Computed values

formula & symmetry & case & method & remark & E$_f$ [eV] \\
\hline
cubic CoMg & Fd$\bar{3}$m & neutral point defect N$_\text{i}$, 24-atom supercell, Mg-rich conditions & HSE06 & doubtful: it includes the strain energy of another functional's geometry & -0.78 \\
orthorhombic AlBInSb$_3$ & Imm2 & neutral point defect V$_\text{In}$, 30-atom cell, chemical potentials of the pure elements & LDA & doubtful: it includes the strain energy of another functional's geometry & 0.94 \\